When an interstitial H atom paired with a substitutional Sn impurity (Hᵢ–Sn_Ge) in diamond-cubic germanium (at the measured lattice, charge 0, spin 1/2, about C3v symmetry, nucleus: Ge with 4 Ge at 2.45 to 2.46 Å, 9.14 Å from the atom with the most spin, mean of 3 alike) is calculated with r²SCAN on HSE06 geometries (remark: this charge is never the stable one; sensitive to the k-mesh; the isotropic part lacks core polarization), the isotropic ⁷³Ge hyperfine coupling a is -3.40 MHz and the axial ⁷³Ge hyperfine coupling b (A∥ = a + 2b) is -0.44 MHz. When an Os substitutional on Ge (Os_Ge) in rutile germanium dioxide (charge 0, spin 1, about D2h symmetry, nucleus: Ge with 6 O at 1.88 to 1.91 Å, 3.44 Å from the atom with the most spin, mean of 4 alike) is calculated with HSE06 (remark: the isotropic part lacks core polarization), the isotropic ⁷³Ge hyperfine coupling a is 1.28 MHz and the axial ⁷³Ge hyperfine coupling b (A∥ = a + 2b) is -0.04 MHz.